DFT results

We ran r2SCAN+rVV10 on diamond(100)-(2×1) with each dimer atom capped by one H, plus 2.0 nm⁻² adsorbed HCl (lateral cell area of 1.01 nm²) (remark: a rebuilt layer, which a real surface needn't reach; from a provisional projection) and found that its mean ICOHP for H-Cl pairs where the added H binds to 1 Cl is -7.68 eV and its mean H-Cl bond order (ICOBI) for added H bonded to 1 Cl is 0.87.